We ran HSE06 on tetragonal Ba9In4 (space group I4/m) (remark: doubtful: it includes the strain energy of another functional's geometry) and found that its enthalpy of formation is -0.33 eV per atom.

When the (0001) face of hexagonal CrCo3 (space group P6_3/mmc) (7.8 Å film) is calculated with r²SCAN (remark: doubtful), the electron work function is 5.06 eV.